Simulation summary

Task: estimate the ωB97M-V/SMD//B3LYP-D4 result for the intermediate in the aqueous oxidation of the Si-Ge bond of Si(OSiH3)(GeH3)2-GeH3 (a cluster model of SiGe under its native oxide) by H2O2 (3 further explicit waters, etchant at 1 mol/L, multistep oxidation; at this point: adduct).
Answer: Wiberg index of the scissile Si–Ge bond to the leaving group 0.92, net atomic charge of the silicon centre from intrinsic atomic orbitals 0.68 e and IAO atomic charge on the departing Ge atom 0.19 e

Task: estimate the ωB97M-V/SMD//B3LYP-D4 result for the third transition state in the aqueous oxidation of the Si-Ge bond of Si(OH)3-GeH3 (a cluster model of SiGe) by peracetic acid (3 further explicit waters, etchant at 1 mol/L, multistep oxidation; at this point: Ge-O forms, Si-Ge breaks, O-O breaks and H transfer).
Answer: Wiberg index of the scissile Si–Ge bond to the leaving group 0.68, net atomic charge of the silicon centre from intrinsic atomic orbitals 1.62 e and IAO atomic charge on the departing Ge atom 0.17 e

Task: estimate the ωB97M-V/SMD//B3LYP-D4 result for the second activated complex formed as F⁻ breaks the Si–Ge bond of SiH(GeH$_{3}$)F-GeH$_{3}$ (a cluster mimicking SiGe) in aqueous solution (3 further explicit waters, etchant at 1 mol/L, associative path; at this point: Si-Ge breaks).
Answer: Wiberg index of the scissile Si–Ge bond to the leaving group 0.11, net atomic charge of the silicon centre from intrinsic atomic orbitals 1.30 e and IAO atomic charge on the departing Ge atom -0.39 e

Task: estimate the ωB97M-V/SMD//B3LYP-D4 result for the second transition state in the aqueous cleavage of the Si-Ge bond of Si(GeH3)F2-GeH3 (a cluster model of SiGe) by HF2⁻ (3 further explicit waters, etchant at 1 mol/L, associative path; at this point: Si-F forms and H transfer).
Answer: Wiberg index of the scissile Si–Ge bond to the leaving group 0.84, net atomic charge of the silicon centre from intrinsic atomic orbitals 1.36 e, IAO atomic charge on the departing Ge atom 0.12 e and Wiberg index for the partially formed Si-F bond 0.17

Q: What does ωB97M-V/SMD//B3LYP-D4 give for the second intermediate in the aqueous oxidation of the Si-Ge bond of SiH(GeH3)(OH)-GeH3 (a cluster model of SiGe) by peracetic acid (3 further explicit waters, etchant at 1 mol/L, multistep oxidation; at this point: adduct)?
A: The Wiberg index of the scissile Si–Ge bond to the leaving group is 0.96, the net atomic charge of the silicon centre from intrinsic atomic orbitals is 0.69 e and the IAO atomic charge on the departing Ge atom is 0.22 e.

Task: estimate the ωB97M-V/SMD//B3LYP-D4 result for the second transition state in the aqueous oxidation of the Si-Ge bond of SiH2(GeH3)-GeH3 (a cluster model of SiGe) by H2O2 with F⁻ (3 further explicit waters, etchant at 1 mol/L, its parts already together, multistep oxidation; at this point: Ge-O forms, Si-Ge breaks, O-O breaks and H transfer).
Answer: Wiberg index of the scissile Si–Ge bond to the leaving group 0.61, net atomic charge of the silicon centre from intrinsic atomic orbitals 0.64 e and IAO atomic charge on the departing Ge atom 0.07 e

Q: What does ωB97M-V/SMD//B3LYP-D4 give for the transition state in the aqueous cleavage of the Si-Ge bond of SiH2(GeH3)-GeH3 (a cluster model of SiGe) by acid hydrolysis with H3O⁺ (3 further explicit waters, etchant at 1 mol/L, direct path with no adduct; at this point: Si-O forms, Si-Ge breaks and 2 H transfers)?
A: The Wiberg index of the scissile Si–Ge bond to the leaving group is 0.29, the net atomic charge of the silicon centre from intrinsic atomic orbitals is 0.74 e, the IAO atomic charge on the departing Ge atom is -0.26 e and the Wiberg index for the partially formed Si-O bond is 0.53.

Q: What does ωB97M-V/SMD//B3LYP-D4 give for the first transition state in the aqueous cleavage of the Si-Ge bond of Si(GeH3)(OH)2-GeH3 (a cluster model of SiGe) by HO2⁻ (keeping its O-O bond) (3 further explicit waters, etchant at 1 mol/L, associative path; at this point: Si-O forms)?
A: The Wiberg index of the scissile Si–Ge bond to the leaving group is 0.85, the net atomic charge of the silicon centre from intrinsic atomic orbitals is 1.19 e, the IAO atomic charge on the departing Ge atom is 0.10 e and the Wiberg index for the partially formed Si-O bond is 0.18.